First-principles data

BaIn2Br4 (Pmmn) by r2SCAN+rVV10, averaged at 300 K => mean hole effective mass mh* 0.30 m_e
TlBa2BiS4 (P2/c) by r2SCAN+rVV10, averaged at 300 K => mean hole effective mass mh* 0.51 m_e
Mg2CdAs2 (P-3m1) by a calculation of effective masses (r2SCAN on HSE06's structure, without spin-orbit coupling) => mean hole effective mass mh* 0.42 m_e, electron DOS mass 0.74 m_e, lightest principal electron mass 0.17 m_e, electron effective mass in the heaviest direction 0.23 m_e, CB to CB+1 separation ΔE at the CBM k-point 1.86 eV, density of states effective mass of holes mdh 1.88 m_e
Cs2Tl2V2O7 (R-3m) by r2SCAN, averaged at 300 K => mean hole effective mass mh* 0.99 m_e
Ga5SbP4 (Imm2) by a calculation of effective masses (r2SCAN on HSE06's structure, without spin-orbit coupling) => mean hole effective mass mh* 0.28 m_e, electron DOS mass 0.81 m_e, lightest principal electron mass 0.20 m_e, electron effective mass in the heaviest direction 0.49 m_e, CB to CB+1 separation ΔE at the CBM k-point 0.56 eV, density of states effective mass of holes mdh 0.85 m_e
BiHgO2Br (P21/m) by r2SCAN+D4, averaged at 300 K => mean hole effective mass mh* 1.97 m_e
Mn2SeS (Pmmn) by r2SCAN, averaged at 300 K => mean hole effective mass mh* 0.43 m_e
NbSeS3 (P1) by r2SCAN+rVV10, averaged at 300 K => mean hole effective mass mh* 0.91 m_e
TlSeH (P21/m) by r2SCAN, averaged at 300 K => mean hole effective mass mh* 0.34 m_e
Sr2ZnTeO6 (C2/m) by a calculation of effective masses (r2SCAN on HSE06's structure, without spin-orbit coupling) => mean hole effective mass mh* 1.95 m_e, electron DOS mass 0.37 m_e, lightest principal electron mass 0.34 m_e, electron effective mass in the heaviest direction 0.40 m_e, CB to CB+1 separation ΔE at the CBM k-point 3.94 eV, density of states effective mass of holes mdh 5.59 m_e
CsHgScI6 (I-4) by r2SCAN+rVV10, averaged at 300 K => mean hole effective mass mh* 2.45 m_e
Sr4Bi2O (I4mm) by r2SCAN+rVV10, averaged at 300 K => mean hole effective mass mh* 0.39 m_e